At the r²SCAN level, a (001)-oriented surface of tetragonal calcium titanate (I4/mcm, no. 140) (CaO-terminated, with TiO$_{2}$ beneath, from the bulk band edges) shows an electron affinity of 1.59 eV.
At the HSE06 level, a (11$\bar{2}$0)-oriented surface of Zn$_{4}$TeSe$_{3}$ (R3m, no. 160) (Zn$_{4}$TeSe$_{3}$-terminated, with Zn$_{4}$TeSe$_{3}$ beneath, from the bulk band edges) shows an electron affinity of 3.94 eV.